Calculated properties

Crystal, Case, Functional, Remark, Optical (vertical) transition level ε_opt(+1→+2) with respect to the valence band maximum of amorphous ZrO₂ [eV], "Total mass-weighted displacement, +2/+1 [amu^½ Å]"
O-vacancy defect near the interface of an amorphous ZrO₂ film on amorphous SiO₂, "1.3 Å into the amorphous ZrO2 from interface 2, at a site bonded to 3 Zr", HSE06 hybrid DFT, one site in one model; one charge is only metastable; the glass itself may hold the carrier; the defect moves or rebonds away from this site; a nearby site is lower; a lower state of another sort isn't counted; a lower structure may be missing; this method missed its lab check; includes rebonding, 2.25, 17.0